Simulation summary

amorphous indium-zinc oxide (1:1 In:Zn), Zn atom (bonded to 4 O; to 5 O without the defect; 2.58 Å from the defect) at an O vacancy holding two H (charge +2; as one H on metal and a hydroxyl; the missing O was bonded to 2 In and 2 Zn; nearest metals Zn at 1.9 Å, In at 2.1 Å, Zn at 2.6 Å, In at 3.0 Å and In at 3.6 Å)
functional: HSE06 on r²SCAN geometries
remark: such values missed their lab check; a learned potential made the glass
⁶⁷Zn C_Q: 18.7 MHz

p(2×2) asymmetric-dimer reconstruction of clean Si(100), Cl atom (bonded to Si of the surface) of reacted MoO2Cl2 (split into ClMoO2 (on Si) and Cl (on Si)), at a coverage of 0.85/nm²
functional: r²SCAN ΔSCF on r²SCAN+rVV10 geometries
remark: its lab check passed, but had no case like this; other products may be lower
binding energy Eb of the chlorine 2p3/2 level with respect to the vacuum level of the surface without adsorbates (calibrated to one measured line): 204.11 eV

a shorted capacitor of polar (Pca21) Hf0.5Zr0.5O2 (111) between Pt(111) electrodes, 6 cation planes thick, ordered alloy, fcc Pt strained to fit the film, abrupt single-domain model, polarization counted from cubic fluorite, with W in place of all the outermost cations and 1 O added for each outermost cation at its top interface, polarized away from the top interface, at the interface that the polarization points away from
functional: r²SCAN+rVV10
remark: not checked against measurements; an electrode reconstructed; the film became distorted at an interface; the film reconstructed here
number of contacts per unit area between film O and electrode Pt atoms: 8.8 per nm²
shortest contact distance between film O and electrode Pt atoms: 2.07 angstrom
average O(film)–Pt(electrode) contact distance: 2.13 angstrom

amorphous gallium-zinc oxide (1:5 Ga:Zn), O atom (bonded to 4 Zn at 1.93 to 2.02 Å), pristine structure from quench run 5
functional: r²SCAN with semicore states
remark: such values missed their lab check; a learned potential made the glass
nuclear quadrupole coupling constant C_Q of ¹⁷O: 1.91 MHz

single In atom adsorbed on TiN(111) with a monolayer of NH in the positions the next N layer would occupy
functional: transition-state theory on RPBE with r²SCAN+rVV10's prefactor
remark: the same calculation in r2SCAN+rVV10 missed its lab check on barriers; an idealized termination
surface-diffusion hop rate per path, lowest-barrier direction, 25 °C: 1.3e+09 s⁻¹
surface-diffusion hop rate per path, lowest-barrier direction, 100 °C: 5.8e+09 s⁻¹
surface-diffusion hop rate per path, lowest-barrier direction, 250 °C: 3.3e+10 s⁻¹
surface-diffusion hop rate per path, lowest-barrier direction, 400 °C: 8.6e+10 s⁻¹

a Si vacancy with added 4 H near the interface of amorphous SiO2 on amorphous InGaZnO4, 1.8 Å into the amorphous SiO2 from interface 1
functional: HISS
remark: one site in one model; includes a wider rearrangement of the stack; the same calculation in HSE06 missed its lab check
defect level (+2/+1) above EV of a-InGaZnO4: 1.10 eV

m-HfO2, S–vacancy defect pair (S_O–V_O), charge -1, spin 1/2, on the O site with 3 Hf at a mean 2.08 Å and the O site with 3 Hf at a mean 2.08 Å, about C1 symmetry, nucleus: Hf with 7 O at 2.05 to 2.24 Å, 3.49 Å from the atom with the most spin
functional: DD-PBE0 on HSE06 geometries
remark: this charge is never the stable one
spin density integrated over the atom's Voronoi cell: 0.011 electrons

amorphous phase of In-Ga-Zn-O with 3:1:1 cation stoichiometry, O atom (neighbours Ga at 1.84 Å (which has 3 O), In at 2.10 Å (6 O), In at 2.17 Å (5 O); 3.07 Å from the defect) at an O vacancy with one H 2.9 Å away (charge 0; as H on metal; the missing O was bonded to 2 In, 1 Ga and 1 Zn; the metals nearest to the vacant site are Ga at 1.6 Å, In at 2.2 Å, In at 2.3 Å, Zn at 2.4 Å and Ga at 3.2 Å)
functional: HSE06 on r²SCAN geometries
remark: a learned potential made the glass; the structure isn't a minimum in HSE06; it may ionize in a larger cell; this form is never the stable one in HSE06
Ns↑ − Ns↓ in the atom's PAW sphere: 0.005 electrons
atomic p spin population (PAW sphere): 0.047 electrons

monoclinic Hf0.5Zr0.5O2, space group P21/c, doped with scandium (12.5% of cation sites) and containing 3.12% compensating oxygen vacancies, polar-phase (001) in-plane lattice, ε∥ = +2%, this phase in its lowest-energy epitaxial orientation, single quasirandom Hf14Zr14Sc4O62 supercell
functional: r²SCAN+rVV10
remark: not checked against measurements
energy relative to the polar o-phase (Pca2_1) film: -65.6 meV per formula unit

AlFI* → AlF* + I* step on Al-terminated D0₂₃-ZrAl3(110)
functional: RPBE//rev-vdW-DF2
transition-state energy relative to the adsorbed reactant: 0.14 eV

amorphous indium-zinc oxide (1:2 In:Zn), O atom (bonded to 1 In and 3 Zn at 2.00 to 2.17 Å), pristine structure from quench run 4
functional: LAK on r²SCAN geometries
remark: such values missed their lab check; a learned potential made the glass; the sign means little, as η is near 1
nuclear quadrupole coupling constant C_Q of ¹⁷O: -2.19 MHz

amorphous Ga-Zn oxide (Ga:Zn = 5:1), O atom (bonded to 3 Ga; 3.34 Å from the defect) at an O vacancy holding one H (charge +1; as H on metal; the missing O was bonded to 2 Ga and 1 Zn; nearest metals Ga at 1.6 Å, Zn at 2.3 Å, Ga at 2.8 Å, Ga at 2.8 Å and Ga at 3.2 Å)
functional: LAK on r²SCAN geometries
remark: such values missed their lab check; a learned potential made the glass
nuclear quadrupole coupling constant C_Q of ¹⁷O: 5.18 MHz

rutile TiO2 with 1 Pb for Ti and 2 F for O in 16 formula units, lowest arrangement found, stress-free, space group C2
functional: DFT-PBEsol
remark: not checked against measurements; the rutile cell can't hold a distortion that may lower it
frequency of the lowest optical mode at Γ in the 48-atom cell without LO-TO splitting: 38 1/cm
highest optical phonon frequency at q = 0 (48-atom cell, no non-analytical correction): 810 1/cm

4H-SiC, Cl–Sc defect pair (Cl_C–Sc_Si), 4H polytype, charge -1, C1 symmetry, atom: the defect's Cl, with 3 Si and 1 Sc as neighbours
functional: DFT-r2SCAN
largest wavenumber from the one-atom partial Hessian (rest of the lattice frozen): 362 1/cm
Einstein wavenumber along the intermediate principal axis (all other atoms fixed): 302 1/cm
Einstein wavenumber along the softest principal axis (all other atoms fixed): 245 1/cm

alpha-Al2O3 (R-3c), Cl–Ga defect pair (Cl_O–Ga_Al), charge +2, spin 1/2, about C1 symmetry, nucleus: O with 3 Al at 1.87 to 2.04 Å and 1 Ga at 2.11 Å, 2.64 Å from the atom with the most spin
functional: PBEsol on HSE06 geometries
remark: the sign means little, as η is near 1
¹⁷O quadrupole coupling constant: 1.80 MHz

ordered Hf0.5Zr0.5O2 (Pc), Al–N defect pair (Al_Hf–N_O), polar orthorhombic phase, Hf and Zr in alternate (001) planes, charge +3, spin 1/2, on the O site with 2 Hf and 1 Zr at a mean 2.11 Å, about C1 symmetry, nucleus: O with 1 N at 1.34 Å and 2 Zr at 2.22 to 2.32 Å, 1.34 Å from the atom with the most spin
functional: DD-PBE0 on HSE06 geometries
¹⁷O A_iso: -11.4 MHz
axial component of the ¹⁷O hyperfine tensor, (A∥ − A_iso)/2: -22.7 MHz
¹⁷O quadrupole coupling constant: -12.9 MHz
spin density integrated over the atom's Voronoi cell: 0.123 electrons

transition state of the gas-phase reaction CoCp2 + SiCl(OSiH3)3 → CoCpCl + Si(OSiH3)3(cyclo[CHCHCHCHCH]), quartet path; second reactant: a molecular model of a chloride; surface modeled: silica
functional: ωB97X-D3(BJ)
breaking cobalt–carbon bond distance: 2.23 angstrom
Mayer bond order (MBO) of the Co–C bond being broken: 0.99
breaking silicon–chlorine bond distance: 2.15 angstrom
Mayer bond order (MBO) of the Si–Cl bond being broken: 0.80
length of the forming Co–Cl bond: 2.43 angstrom
Mayer bond order of the forming Co-Cl bond: 0.42

surface reaction SiH4(a) → SiH3(a) + H(a) on the Si termination of Mo3Si(110) in the presence of 17.7 preadsorbed Si atoms per nm², periodic surface cell of 1.35 square nanometres
functional: harmonic transition-state theory on optB88-vdW//rev-vdW-DF2
remark: the same calculation in rev-vdW-DF2 missed its lab check on clean surfaces' barriers; the saddle has no imaginary mode on a rigid slab; the search may have missed a lower arrangement of the layer
log10 k_fwd (s⁻¹) at 200 °C: 2.8
log10 k_fwd (s⁻¹) at 300 °C: 4.2
log10 k_fwd (s⁻¹) at 400 °C: 5.2
log10 of the reactive uptake coefficient per gas-surface collision at T = 300 °C: -6.4

W(CH3)6* + H* -> W(CH3)5* + CH4* on W (110)
functional: harmonic transition-state theory on r²SCAN+rVV10//rev-vdW-DF2
remark: the same calculation in rev-vdW-DF2 missed its lab check on barriers; the path may rise further; a lower path, on which other bonds change too, may exist; only an estimate, as no saddle converged; further bonds break past the saddle
log10 of the forward rate constant in s⁻¹ at 200 °C, per site at unit coverages: 9.2
log10 of the forward rate constant in s⁻¹ at 300 °C, per site at unit coverages: 9.7
log10 of the forward rate constant in s⁻¹ at 400 °C, per site at unit coverages: 10.2
log10 of the backward rate constant in site⁻¹ s⁻¹ at 300 °C and unit coverages: -22.3

thermal ALD of NiSi on Ni/Si-terminated NiSi(111) from NiCp2, then Si3H8, doses: 10 Pa for 2 s then 100 Pa for 10 s, with 5 s purges
functional: a mean-field microkinetic model on RPBE//rev-vdW-DF2 (worse than guessing on published processes)
remark: this model missed its lab check; the model has no sink for the precursor's carbon, so any that stays limits growth; no growth of NiSi; that may be false, as this functional puts deposition too far uphill
net Ni atom uptake per ALD cycle at 200 °C: 0.00 atoms/nm²
net Si atom uptake per ALD cycle at 200 °C: 0.00 atoms/nm²

WC (P-6m2), dissolved Pt, chemical potentials bounded by the elemental phases or spontaneous vacancy formation, competing compounds not considered
functional: PBEsol on r²SCAN geometries
remark: the same calculation in r2SCAN missed its lab check; this route is in doubt
activation energy for C-vacancy-mediated diffusion at equilibrium under W-rich conditions, referenced to the most stable site: 9.45 eV
activation energy for C-vacancy-mediated diffusion at equilibrium under C-rich conditions, referenced to the most stable site: 10.92 eV

amorphous indium-zinc oxide (2:1 In:Zn), In atom (bonded to 6 O at 2.13 to 2.25 Å), pristine structure from quench run 8
functional: LAK on r²SCAN geometries
remark: such values missed their lab check, which had only other elements; a learned potential made the glass; the sign means little, as η is near 1
C_Q (e²qQ/h) of ¹¹⁵In: 151 MHz

hafnon (HfSiO4), Hf-site Fe (Fe_Hf), charge -2, spin 2, about D2d symmetry, nucleus: Si with 4 O at 1.60 to 1.64 Å, 2.99 Å from the atom with the most spin, mean of 2 alike
functional: DD-PBE0 on HSE06 geometries
spin density integrated over the atom's Voronoi cell: 0.000 electrons

low-density a-InGaZnO4 model with ρ = 5.24 g·cm⁻³, O atom (neighbours Zn at 2.06 Å (which has 4 O), Ga at 2.09 Å (5 O), In at 2.15 Å (3 O), In at 2.19 Å (5 O); 4.33 Å from the defect) at an O vacancy holding one H (charge 0; as H on metal; the missing O was bonded to 2 In and 1 Ga; nearest metals Ga at 1.9 Å, In at 2.3 Å, In at 2.4 Å, In at 2.9 Å and Ga at 3.2 Å)
functional: LAK on r²SCAN geometries
remark: not checked against measurements; a learned potential made the glass; this form is never the stable one in HSE06
Fermi contact coupling A_iso of ¹⁷O: -102 MHz
smallest-magnitude principal value of the ¹⁷O hyperfine tensor: -91.0 MHz
principal ¹⁷O HFCC (middle in magnitude): -91.0 MHz
principal ¹⁷O HFCC (largest in magnitude): -126 MHz